Calculated properties

CuPPdTe2 (Cmc21, orthorhombic) | PBEsol | D(E) averaged from about 0.2 eV below to about 0.2 eV above EF 0.356 states/eV per atom
Ir7Ni2 (P-31m, trigonal) | HSE06 | cell volume per atom 13.3 A^3/atom
Ni2Si2TiZr (R3m, rhombohedral) | SevenNet-0+D3(BJ) (machine-learned potential) | VRH shear modulus G 40.17 GPa | Hill Young's modulus EH 110.6 GPa | elastic stiffness constant C11 201.8 GPa | elastic stiffness constant C12 120.2 GPa | elastic stiffness constant C13 126.3 GPa | elastic stiffness constant C33 195.4 GPa
D022 NbPd3, at 8 GPa | r²SCAN | D(E) averaged from about 0.2 eV below to about 0.2 eV above EF 0.436 states/eV per atom | average Fermi velocity 4.870 10⁵ m/s
LiNaO6Ta2 (R3, rhombohedral), R3 order with 46% unlike pairs | r²SCAN (remark: doubtful: two programs disagree under PBEsol) | ΔE relative to the R3 ordered structure (100% unlike pairs) 28.57 meV per atom
Pb4S2Se3Zn (R-3m, rhombohedral) | PET-OMat-S (machine-learned potential) (remark: doubtful: the cell is unstable against strain in DFT) | elastic stiffness constant C11 44.45 GPa | elastic stiffness constant C12 67.56 GPa | elastic stiffness constant C13 41.33 GPa | elastic stiffness constant C33 79.78 GPa | elastic stiffness constant C44 14.62 GPa
D022 Al3V (I4/mmm, tetragonal), +1% biaxial strain in the (110) plane | MACE-MPA-0 (machine-learned potential) | cell volume per atom 14.5 A^3/atom
R-phase NiTi (P-3, trigonal), +2% biaxial strain in the (0001) plane, other dimensions held | HSE06 | D(E) averaged from about 0.4 eV below to about 0.4 eV above EF 0.660 states/eV per atom